crystal & symmetry & system & method & remark & result \\
\hline
NEt3 adsorbed on Ru(0001), with a full layer of H in fcc hollows & - & coverage 0.99 per nm², reacted: C6H16N (with H from the surface, unbound) & r2SCAN+rVV10 & not checked against measurements; other products may be lower & adsorption energy of the reacted state relative to the gas-phase molecule (negative if exothermic) -0.82 eV \\
CO adsorption on OH- and H-covered Si(100)-2×1, one OH and one H per dimer, all OH on the same side of the row & - & non-dissociative adsorption, θ = 0.85 nm⁻² & r2SCAN+rVV10 & at best metastable, as a reacted form is lower in r2SCAN+rVV10 & closest-contact distance between adsorbate C and surface H atoms not bonded to each other 2.10 angstrom; largest change in C-O bond length on adsorption -0.002 angstrom \\
a single Rh adatom on Rh(111) with a quarter monolayer of Cl & - & - & transition-state theory on PBEsol & not checked against measurements; the added element's arrangement is assumed; the prefactor is assumed, and may be tenfold off & per-path rate constant for hopping in the lowest-barrier direction at 25 °C 120000 s⁻¹; per-path rate constant for hopping in the lowest-barrier direction at 100 °C 5.4e+06 s⁻¹; per-path rate constant for hopping in the lowest-barrier direction at 250 °C 4.4e+08 s⁻¹; per-path rate constant for hopping in the lowest-barrier direction at 400 °C 5.4e+09 s⁻¹ \\
the gas-phase dissociative ionization e⁻ + GeMeCl → GeMe⁺ + Cl + 2 e⁻ & - & - & ωB97M-V//ωB97X-D3(BJ) & not checked against measurements & reaction threshold energy from thermochemistry at 0 K 11.07 eV \\
amorphous multicomponent oxide with In, Ga and Zn cations in a mole ratio of 5:1:6 & - & 10 O atoms (those within 4 Å of the defect) at interstitial H (charge -1; as H on metal; nearest metals Zn at 1.7 Å, In at 2.0 Å, In at 2.6 Å, Zn at 3.0 Å and Ga at 3.1 Å) & DFT (r2SCAN) & not checked against measurements; a learned potential made the glass; usually not the lowest form at this charge; without the cell's charged background, about 0.2 eV higher per unit of positive charge & average O 1s XPS binding-energy shift (initial-state approximation, referenced to the same atoms without the defect) 0.15 eV \\
OH-terminated a-WO$_3$ (4.1 OH/nm²) as a model for tungsten native oxide & - & HfI4 adsorbed, in-plane cell area 1.46 nm² & transition-state theory on HSE06-D3(BJ)//r2SCAN+rVV10 & not checked against measurements; one patch of a glass that a learned potential made & k$_B$ T² d ln k$_{des}$/dT for molecular desorption at 250 °C 1.55 eV; 150 °C rate constant for desorption as the intact molecule, as log10(k/s⁻¹) -0.7; 250 °C rate constant for desorption as the intact molecule, as log10(k/s⁻¹) 2.9; 350 °C rate constant for desorption as the intact molecule, as log10(k/s⁻¹) 5.2; 450 °C rate constant for desorption as the intact molecule, as log10(k/s⁻¹) 6.9 \\
chlorine adatom on a clean copper (111) surface & - & adsorbate density 1.14 nm^-2 & vdW-DF2 & the same calculation in r2SCAN+rVV10 missed its lab check & E$_{slab}$+ads − E$_{slab}$ − E$_{ads}$,free -2.92 eV; E$_{ad}$ referenced to 0.5 Cl$_2$ -1.79 eV \\
Ni_Si defect 5.4 Å beneath the Sc-terminated (010) surface of ScSi & - & axes c < a < b & r2SCAN+rVV10 on rescaled rev-vdW-DF2 geometries & the same calculation in rev-vdW-DF2 missed its lab check on pure metals; run without spin, though it may be magnetic & formation energy of substitutional Ni with respect to elemental solid Si and ferromagnetic bulk Ni 0.94 eV \\
hydroxyl-covered monoclinic HfO$_2$($\bar{1}$11) with OH densities of 2.3 nm⁻² (terminal) and 2.3 nm⁻² (bridging) & - & surface Hf atom (bonded to 6 O, and to F of the adsorbate; 1.5 Å below the adsorbate-free surface's top heavy atom; one of 3 alike) beside the adsorbed product of the step O-H* + MoF6 → O-MoF5* + HF, 0.76 nm⁻² coverage & r2SCAN on r2SCAN+rVV10 geometries & the product may have lower forms & ground-state partial charge on Hf from Bader analysis 2.68 e; Bader atomic charge q(Hf) in the core-hole final state, hole charge counted 2.84 e; full span of initial-state Hf 4f7/2 XPS shifts within the set of like atoms (highest − lowest) 0.29 eV \\
a-InGaZnO$_4$ (cooling rate 270 K/ps) & - & O atom (bonded to 2 Ga and 1 Zn; 3.72 Å from the defect) at interstitial H (charge -1; as H on metal; nearest metals Zn at 1.6 Å, Zn at 1.8 Å, In at 2.7 Å, Zn at 3.2 Å and Zn at 3.6 Å) & HSE06 on r2SCAN geometries & such values missed their lab check; a learned potential made the glass; the structure isn't a minimum in HSE06; usually not the lowest form at this charge & oxygen-17 quadrupolar coupling C_Q 5.35 MHz \\
unsupported 6-cation-layer Hf$_{0.5}$Zr$_{0.5}$O$_2$ (110) slab cleaved from the tetragonal P42/nmc phase & - & indices based on a 3.6 × 3.6 × 5.2 Å unit cell, alternating Hf/Zr layers, 1 extra O (peroxo) per 26 Å² on each side & PBEsol on r2SCAN+rVV10 geometries & not checked against measurements; it may have no barrier to the lower form; only metastable & surface energy per unit area (mean of both faces, relative to the crystal and free O2 at 0 K) 1.70 J m⁻²; excess energy over the bulk monoclinic (P21/c) polymorph and free O$_2$ molecules at 0 K 569.9 meV per cation; peroxide formation energy per added O, referenced to the clean slab and O$_2$ (negative = exothermic) -0.269 eV; absolute difference in E$_{vac}$ between the top and bottom surfaces 0.07 eV \\
Al monomer at a close-packed step on Mo(110) & - & - & transition-state theory on RPBE with r2SCAN+rVV10's prefactor & the same calculation in r2SCAN+rVV10 missed its lab check on barriers; the prefactor is assumed, and may be tenfold off & frequency per pathway of exchange descent at the step edge at 25 °C 6.3e-05 s⁻¹; frequency per pathway of exchange descent at the step edge at 100 °C 0.15 s⁻¹; frequency per pathway of exchange descent at the step edge at 250 °C 1100 s⁻¹; frequency per pathway of exchange descent at the step edge at 400 °C 150000 s⁻¹ \\
solid Nb(dmamp)2(NtBu)Cl & - & hypothetical P21/c molecular crystal with 4 formula units in the primitive cell, packing taken from the Ta analog & rev-vdW-DF2 & - & shortest intermolecular Nb···C distance 4.11 angstrom \\
the product complex of the gas-phase silylation RhCl3 + SiH4 → Rh(SiH3)Cl2 + HCl & - & singlet & PBE0-D3(BJ)//ωB97X-D3(BJ) & not checked against measurements; a ground state's spin is unsure & ΔH_298 with respect to the isolated reactants -148.3 kJ/mol \\
amorphous Si$_3$N$_4$ surface with 4.3 NH$_2$ nm⁻² and 4.3 NH nm⁻² & - & reaction N-H* + Hf(NMe2)4 → N-Hf(NMe2)3* + HNMe2 (Hf(NMe2)4 = tetrakis(dimethylamido)hafnium) at a full inhibitor layer of acetylacetone (enol) (bound by Hacac + NH2* → C5H7O2* + NH3; 3.4 per nm²), in-plane cell area 1.16 nm² & rev-vdW-DF2//r2SCAN+rVV10 & not checked against measurements; from a constrained structure, not a true saddle; its edge-sharing tetrahedra may be unusually reactive; one patch of a glass that a learned potential made; the slab has a lower form & transition-state energy relative to the separated reactants 5.16 eV; activation energy from the adsorbed state 6.01 eV; change in transition-state energy due to the inhibitor (inhibited − uninhibited, most favorable site on each) 5.79 eV \\
Lu$_5$Ir$_3$ & No. 193 & at the r2SCAN equilibrium geometry & DFT (r2SCAN) & - & G/A (ballistic) across (0001) 0.250 ×10¹⁵ S/m²; G/A (ballistic) across (10$\bar{1}$0) 0.252 ×10¹⁵ S/m²; G/A (ballistic) across (11$\bar{2}$0) 0.251 ×10¹⁵ S/m²; G/A (ballistic) across (10$\bar{1}$1) 0.265 ×10¹⁵ S/m² \\
amorphous multicomponent oxide with In, Ga and Zn cations in a mole ratio of 2:1:1 & - & H atom (neighbours In at 1.83 Å (which has 4 O), In at 2.09 Å (5 O); nearest O at 2.90 and 2.97 Å) at an O vacancy holding one H (charge +1; as H on metal; the missing O was bonded to 2 In and 1 Ga; nearest metals In at 2.1 Å, In at 2.1 Å, Ga at 2.8 Å, Zn at 3.7 Å and Ga at 3.9 Å) & LAK on r2SCAN geometries & such values missed their lab check, which had only other elements; a learned potential made the glass; includes a lasting rearrangement of the glass & NQCC C_Q for ²H 0.056 MHz; quadrupolar asymmetry 0.21 \\
the gas-phase dissociation GeI⁻ → Ge⁻ + I & - & - & ωB97M-V//ωB97X-D3(BJ) & not checked against measurements & 0 K dissociation energy 3.08 eV \\
Mg-doped anatase TiO$_2$ (1 Mg substituting for Ti and 1 interstitial Mg per 8 formula units) & - & most stable arrangement identified, P1 cell fully relaxed at 0 GPa, ideal anatase axis convention with a ≤ b & PBEsol on r2SCAN+rVV10 geometries & not checked against measurements & mean Born dynamical charge of oxygen in the a direction -2.94 e; average Z*$_{bb}$(O) -2.78 e; site-averaged BEC of O along c -2.62 e \\
8-formula-unit CaTiO$_3$ perovskite supercell with 5 Zr substituted for Ti & - & one special quasirandom structure, stress-free, space group P1, pseudo-cubic axes ordered a ≤ b ≤ c & DFT (LDA) & not checked against measurements; includes local shifts around the defects & average Ti polar off-centering along a 0.070 angstrom; mean polar displacement Δ_Ti along b 0.001 angstrom; average polar displacement of Ti along c 0.069 angstrom \\
gas-phase fragmentation of V(NH$_2$) into atomic vanadium and NH$_2$ & - & - & ωB97M-V//ωB97X-D3(BJ) & not checked against measurements; a ground state's spin is unsure & bond dissociation energy (BDE) at 0 K 3.33 eV \\
NH$_2$/H-terminated GaN(10$\bar{1}$0) (one NH$_2$ on each top-layer Ga, one H on each top-layer N) & - & surface Ga atom (bonded to 3 N, and to N of the adsorbate; 1.8 Å below the adsorbate-free surface's top heavy atom) beside the adsorbed product of the step NH2* + aniline → NHPh* + NH3, 1.01 nm⁻² coverage & HSE06 ΔSCF on r2SCAN+rVV10 geometries & its lab check passed, but had no case like this; its calibration, in a metal, may not carry over; the product may have lower forms & binding energy E$_b$ of the gallium 2p3/2 level with respect to the vacuum level of the surface without adsorbates (calibrated to one measured line) 1121.21 eV \\
electron-induced loss of a singly charged oxygen cation from gas-phase SeO$_2$Cl$_2$ leaving neutral SeOCl$_2$ and 2 free electrons & - & - & r2SCAN-D4//ωB97X-D3(BJ) & not checked against measurements & reaction threshold energy from thermochemistry at 0 K 15.99 eV \\
gaseous Mo(CO)2(PH3)⁻ & - & doublet, anion of: dicarbonyl(phosphine)molybdenum & ωB97X-D3(BJ) & - & Mo Hirshfeld charge -0.22 e; Hirshfeld charge q(CO) of each carbonyl ligand -0.37 e; Hirshfeld fragment charge q(phosphine) -0.05 e; integrated spin density on the Mo atom (Hirshfeld partitioning) 0.93; sum of the C and O Hirshfeld spin populations in each carbonyl ligand 0.01; Hirshfeld spin population (N$_α$ − N$_β$) of the phosphine moiety 0.04 \\
Sc-substituted Pbca Hf$_{0.5}$Zr$_{0.5}$O$_2$ (antipolar orthorhombic), Sc/(all cations) = 6.25%, compensating O vacancy site fraction = 1.56% & - & film constrained in plane to the (111) net of the polar phase, biaxially strained by -3%, own lowest-energy orientation, alloy modeled by one Hf$_{15}$Zr$_{15}$Sc$_2$O$_{63}$ SQS & r2SCAN+rVV10 & - & mean q$_B$(Sc) 2.10 e; mean q$_B$(Hf) 2.72 e; mean q$_B$(Zr) 2.68 e; mean q$_B$(O) -1.35 e \\
step Al(CH$_3$CH(CH$_2$)CH$_3$)* → Al* + CH$_3$CH(CH$_2$)CH$_3$* on the (110) face of IrAl, Al/Ir-terminated & - & - & r2SCAN+rVV10//rev-vdW-DF2 & the same calculation in rev-vdW-DF2 missed its lab check; a much lower path may exist & reaction barrier measured from the adsorbed reactant 1.80 eV \\
TiF4 adsorbed on α-quartz SiO2(0001) with 9.7 geminal silanols per nm² & - & coverage 0.70 per nm², intact & rev-vdW-DF2//r2SCAN+rVV10 & the same calculation in r2SCAN+rVV10 missed its lab check & E$_{slab}$+ads − E$_{slab}$ − E$_{ads}$,free -0.55 eV \\
wurtzite AlN co-doped with Mg (8.33% of cation sites) and Hf (8.33% of cation sites) & - & zero pressure, one Al$_{40}$Mg$_4$Hf$_4$N$_{48}$ SQS & r2SCAN+rVV10 & this method missed its lab check & kt² 11.1 % \\
the aqueous cleavage of the Si-N bond of Si(NH2)2F-NHSiH3 (a cluster model of silicon nitride) by acetic acid & - & 3 further explicit waters, etchant at 1 mol/L, associative path & PBE0-D3(BJ)/SMD//B3LYP-D4 & this method missed its lab check; probably overstates the barrier, as another protonated group would leave first; ωB97M-V's Si-N barriers are far below those from measured etch rates & activation free energy at 25 °C (largest rise from the reactants or any earlier minimum) 49.2 kJ/mol; log10(k$_{Eyring}$/s⁻¹) per bond at 25 °C with 1 mol/L etchant 4.2 \\
freestanding ZrO$_2$ membrane with ($\bar{1}$11) faces and 5 cation layers, derived from the monoclinic P21/c polymorph & - & adsorbate: O as peroxide, atoms added per face per cell: 4, cell area: 44 Å² & LDA on r2SCAN+rVV10 geometries & not checked against measurements & surface energy per unit area (mean of both faces, relative to the crystal and free O2 at 0 K) 1.52 J m⁻²; excess energy over the bulk monoclinic (P21/c) polymorph and free O$_2$ molecules at 0 K 421.2 meV per cation; peroxide formation energy per added O, referenced to the clean slab and O$_2$ (negative = exothermic) 0.157 eV; absolute difference in E$_{vac}$ between the top and bottom surfaces 0.00 eV \\
the reaction CH3CCHC(CH2)O* → CH3CCHCCH2* + O* on Al/Co-terminated CoAl(110) & - & - & optB88-vdW//rev-vdW-DF2 & the same calculation in rev-vdW-DF2 missed its lab check & reaction barrier measured from the adsorbed reactant 0.52 eV \\
AlCl3 on the bare (001) surface of TiSi2 in the C54 structure & - & molecular adsorption, coverage 0.64 nm⁻² & RPA@PBEsol//r2SCAN+rVV10 & not checked against measurements; the thin slab distorts; counts from the monomer, though the vapour can be largely dimers; the surface is metastable, as it has a lower form; at best metastable, as a reacted form is lower in r2SCAN+rVV10; a bond of the surface opens & E$_{slab}$+ads − E$_{slab}$ − E$_{ads}$,free -2.45 eV \\